When a C atom (bonded to 2 H, N and C; C-N 1.50 Å, C-C 1.52 Å) of intact adsorbed Hf(NEtMe)4 on bare β-Si3N4(0001) (coverage 0.67 per nm²) is calculated with r²SCAN on r²SCAN+rVV10 geometries (remark: the surface is metastable, as it has a lower form; partly dissociated, with a bond stretched by over 18%), the Q_Bader of C (ground state) is 0.29 e, the Bader atomic charge q(C) in the core-hole final state, hole charge counted is -0.77 e and the adsorbate Bader electron gain in the core-hole state (overstates charge transfer) is 0.17. When a C atom (bonded to O and Co; C-O 1.14 Å, C-Co 1.80 Å; one of 5 alike) of intact adsorbed dicobalt hexacarbonyl tert-butylacetylene on fluorinated monoclinic HfO2(-111) with a surface F density of 18.3 × 10¹⁴ cm⁻² (surface coverage 0.76 nm⁻²) is calculated with r²SCAN on r²SCAN+rVV10 geometries (remark: the surface is metastable, as it has a lower form; a bond of the surface opens), the Q_Bader of C (ground state) is 1.04 e and the range (max − min) of C 1s shifts over like atoms in the initial-state approximation is 0.33 eV. When a C atom (bonded to 2 H, N and C) of intact adsorbed AlH3(NEtMe2) on clean Cu(111) (surface coverage 1.14 nm⁻²) is calculated with r²SCAN on r²SCAN+rVV10 geometries (remark: at best metastable, as a reacted form is lower; the hole is probably overscreened in this small cell), the Bader atomic charge q(C) in the core-hole final state, hole charge counted is -0.77 e and the adsorbate Bader electron gain in the core-hole state (overstates charge transfer) is 0.46. We ran r²SCAN on r²SCAN+rVV10 geometries on a C atom (in C9H22O4V; bonded to 3 H and C; one of 6 alike) of the adsorbed product of the step O-H* + VO(OiPr)3 → O-V(OH)(OiPr)3* on (101)-oriented α-cristobalite SiO2 with a single-silanol surface concentration of 4.9 × 10¹⁴ cm⁻² (surface coverage 0.61 nm⁻²) (remark: the product may have lower forms) and found that its Q_Bader of C (ground state) is 0.03 e, its Bader atomic charge q(C) in the core-hole final state, hole charge counted is -1.12 e, its adsorbate Bader electron gain in the core-hole state (overstates charge transfer) is 0.07 and its range (max − min) of C 1s shifts over like atoms in the initial-state approximation is 0.44 eV. We ran r²SCAN on r²SCAN+rVV10 geometries on a C atom (in CO; bonded to O, and to 3 W of the surface) of reacted COS (split into CO (on W) and S (on W)) on clean W(110) (surface coverage 0.88 nm⁻²) (remark: other products may be lower) and found that its Q_Bader of C (ground state) is -0.03 e, its Bader atomic charge q(C) in the core-hole final state, hole charge counted is -0.60 e and its adsorbate Bader electron gain in the core-hole state (overstates charge transfer) is 1.09. When a C atom (bonded to O and 2 C, and to O of the surface) of intact adsorbed acetylacetone (enol) on pristine hexagonal La2O3(0001) (surface coverage 0.83 nm⁻²) is calculated with r²SCAN on r²SCAN+rVV10 geometries (remark: at best metastable, as a reacted form is lower; a little less sure, as it converged slowly), the Bader atomic charge q(C) in the core-hole final state, hole charge counted is -0.11 e and the adsorbate Bader electron gain in the core-hole state (overstates charge transfer) is 0.61. When a C atom (in C8H20N2Si; bonded to 2 H, N and C; C-N 1.50 Å, C-C 1.52 Å; one of 2 alike) of reacted SiH2(NEt2)2 (split into C8H20N2Si (on O and Ru) and 2 × H (on Ru)) on (0001) face of ruthenium with 25% of its hcp hollows filled by oxygen in a 2×2 superstructure (surface coverage 0.57 nm⁻²) is calculated with r²SCAN on r²SCAN+rVV10 geometries (remark: other products may be lower), the Q_Bader of C (ground state) is 0.33 e, the Bader atomic charge q(C) in the core-hole final state, hole charge counted is -0.78 e, the adsorbate Bader electron gain in the core-hole state (overstates charge transfer) is 0.43 and the range (max − min) of C 1s shifts over like atoms in the initial-state approximation is 0.45 eV. We ran r²SCAN on chlorine substituting for carbon adjacent to arsenic substituting for silicon in 4H-carborundum in P63mc, hexagonal (4H, Q = +2, Si–C bonds of 1.89–1.90 Å (4 bonds) at the Si site and 1.89 Å (4 bonds) at the C site) and found that its mean Bader charge on 3 C atoms at 4.1 Å from the defect centre is -2.71 e and its atoms-in-molecules (AIM) charge of one carbon atom 4.3 Å from the defect's center is -2.74 e.